Calculated properties

formula, space group, theory, mean first-shell distance ⟨R⟩ for the Ga site [Å]
monoclinic GaAlO₃, #8, DFT-r2SCAN, 1.929
GaB3N2P2, Cm, r²SCAN+D3(BJ), 1.909
Ga5NP3As, Cm, DFT-PBE, 2.301